substitutional P on a threefold-coordinated C site with three Si neighbors near the 4H-SiC/SiO₂ interface (polar faces), 0.9 Å into the 4H-SiC from interface 2, the C face, (000-1), of 4H-SiC against SiO2 by HISS (remark: one site in one model; shallow levels aren't counted) → lowest-energy charge state throughout the 4H-SiC gap 0.00 e